r2SCAN run on intermetallic Mn3Pd4Sn in Im-3m finished: volume = 15.7 Å³/atom
r²SCAN+rVV10 run on B6Sb in R-3m finished: density = 4.31 g/cm³, energy above competing phases = -1 meV/atom
r²SCAN+U run on NiCoIr2O6 (nickel cobalt iridium oxide) in P1 finished: magnetic moment = 0.00 μB/atom
r²SCAN+rVV10 run on Mg3Sb2As4 in C2/c finished: magnetic moment = 0.00 μB/atom
r2SCAN run on Ca4HfAs4 (calcium hafnium arsenide) in P2_12_12_1 finished: volume = 25.7 Å³/atom
PBEsol+DMFT at 600 K, paramagnetic run on Bi8Ni12O37 (bismuth nickel oxide) in P23, double counting: following, bands: pbesol, kelvin: 600 finished: paramagnet's gap by DMFT = 0.0 eV, mass enhancement by DMFT = 1.06, electronic heat capacity coefficient γ by DMFT, per formula unit = 91.6 mJ/(mol K²), paramagnet's largest lasting local moment along one axis by DMFT = 0.04 μB, largest instantaneous local moment along one axis by DMFT = 1.21 μB
r2SCAN run on CoAl3O6 (cobalt aluminum oxide) in R3 finished: formation energy = -2.79 eV/atom
r2SCAN run on TiCr8ZnCu2S16 in P-4m2 finished: bulk modulus = 95 GPa
r²SCAN+U+rVV10 run on CrC3O6 in C2/c finished: formation energy = -1.46 eV/atom
r²SCAN+rVV10 run on HoCCl6 in P-31m finished: formation energy = -1.47 eV/atom
r2SCAN run on gallium(III) oxide in Im-3m finished: magnetic moment = 0.00 μB/atom
r²SCAN+rVV10 run on hexagonal copper(I) phosphide finished: formation energy = -0.04 eV/atom [experiment: formation enthalpy = -125 kJ/mol, or -0.325 eV/atom]